Q: What does r2SCAN give for K1 O6 Os1 Sr1 Ti1 (F$\bar{4}$3m, #216)?
A: The ΔH$_f$ is -2.46 eV/atom.

Q: What does r2SCAN give for Cl5 Tl1 W1 (C2/m, #12)?
A: The ΔH$_f$ is -1.05 eV/atom.

Q: What does r2SCAN give for Ag2V3SeS6 (P-62m)?
A: The ΔH$_f$ is -0.82 eV/atom.

Task: estimate the r2SCAN result for Ag1 Hg1 S3 Sb1 (Cmc2$_1$, #36).
Answer: ΔH$_f$ -0.19 eV/atom